| compound | symmetry | case | method | remark | surface energy [J/m²] |
|---|---|---|---|---|---|
| Sc6 Si1 Sn2 | P$\bar{6}$2m | (10$\bar{1}$0) surface plane, film thickness 19.9 Å | r²SCAN | - | 1.4 |
| ordered MgGe$_{0.5}$Si$_{0.5}$O$_3$ | P2$_1$/c | (010) surface plane, film thickness 7.6 Å | r²SCAN | - | 1.6 |
| Nb1 Pd1 Si1 | Pnma | (110) surface plane, film thickness 8.1 Å | HISS | doubtful: it includes the strain energy of another functional's geometry | 2.5 |
| Ge2 Mn1 Ni1 Y1 | I$\bar{4}$m2 | (100) surface plane, film thickness 8.0 Å | GGA-PBEsol | - | 1.7 |
| CdZnO2 | Cmc21 | (010) surface, 6.3 Å film | r²SCAN | - | 1.2 |
| CoNi3Cu3 | R3m | (11-20) surface, 4.9 Å film | SevenNet-0 (machine-learned potential) | - | 1.8 |
| LaNiGe2 | Pnma | (001) surface, 5.2 Å film | HSE | doubtful: it includes the strain energy of another functional's geometry | 1.2 |
| S2 Y1 | P2$_1$/c | (001) surface plane, film thickness 15.4 Å | PET-MAD-S 1.6 (machine-learned potential) | - | 0.8 |